r²SCAN+rVV10 run on cubic AgTe [Fm-3m, no. 225] finished: net spin moment = 0.00 Bohr magnetons per atom